formula  case  theory  remark  Gibbs energy change ΔG for forming the prereaction complex from the separated reactants at 25 °C [kJ/mol]  activation free energy ΔG‡ from the isolated reactants to TS1 at 25 °C (H transfer with formation of the Sn-F bond) [kJ/mol]  relative Gibbs energy of intermediate 1 (bond intact, new group other than H2O on the metal center, 25 °C, separated reactants = 0) [kJ/mol]  ΔG‡ of TS2 (Sn–F bond making with H transfer, 25 °C) measured from the separated reactants [kJ/mol]  relative free energy of the bond-intact second intermediate bearing a new non-aqua ligand on the metal (25 °C, sum of isolated reactants set to zero) [kJ/mol]  free energy of the third transition state (Sn-O bond breaking) with respect to the isolated reactants at 25 °C [kJ/mol]
the aqueous cleavage of the Sn-O bond of Sn(OH)3-OSn(OH)3 (a cluster model of SnO2) by HF2⁻  4 further explicit waters, etchant at 1 mol/L, a path on which the metal first binds the new group  ωB97M-V/SMD//B3LYP-D4  this method missed its lab check; includes the metal's uptake of water; the metal may hold too few waters; forms with a further bridge, which can be much lower, were left out  -95.1  -75.0  -134.1  -96.2  -154.9  -102.7